Computed values

DD-r2SCAN run on monoclinic Ga₂O₃, interstitial H atom complexed with interstitial O (Hᵢ–Oᵢ), net spin 0 μB at charge +1 and 1 μB at charge 0 (remark: a lower electronic state was found; one charge is never the lowest (negative U); one vibration describes it poorly; the host also self-traps holes; such barriers missed their lab check, and real ones can be far lower) finished: ΔEb for hole capture, q = 0 (classical, from potential energy curves along the configuration coordinate) = 0.01 eV
DD-r2SCAN run on 4H-SiC [P63mc], Ge on Si's site next to S on C's site, on the hexagonal site of C and the hexagonal site of Si, net spin 0 μB at charge +2 and 1 μB at charge +1 (remark: the pair isn't bound at some charges; such barriers missed their lab check, and real ones can be far lower) finished: ΔEb for hole capture, q = +1 (classical, from potential energy curves along the configuration coordinate) = 1.48 eV
HSE06 run on ZrHfO₄ [Pc, #7], Mg incorporated on the Hf sublattice complexed with an O vacancy (Mg_Hf–V_O), on the O site with 2 Hf + 1 Zr neighbours at a mean 2.11 Å, net spin 1 μB at charge +1 and 0 μB at charge 0 (remark: one charge is never the lowest (negative U); the host also self-traps holes; from an extrapolated curve; such barriers missed their lab check, and real ones can be far lower) finished: ΔEb for hole capture, q = 0 (classical, from potential energy curves along the configuration coordinate) = 0.06 eV, hole capture barrier from Marcus theory (initial charge state 0) = 0.06 eV
r2SCAN run on Si, substitutional As atom complexed with a substitutional Zn atom (As_Si–Zn_Si), net spin 1 μB at charge 0 and 0 μB at charge -1 (remark: less sure for a partly filled level; depends on the cell's size; from an extrapolated curve; such barriers missed their lab check, and real ones can be far lower) finished: ΔEb for electron capture, q = 0 (classical, from potential energy curves along the configuration coordinate) = 0.84 eV, ΔEb for hole capture, q = -1 (classical, from potential energy curves along the configuration coordinate) = 0.27 eV
DD-r2SCAN run on sapphire (Al₂O₃), Ta incorporated on the Al sublattice (Ta_Al), net spin 1 μB at charge +1 and 2 μB at charge 0 (remark: such barriers missed their lab check, and real ones can be far lower) finished: ΔEb for electron capture, q = +1 (classical, from potential energy curves along the configuration coordinate) = 1.24 eV, nonradiative electron capture barrier in the Marcus approximation, charge state +1 before capture = 1.21 eV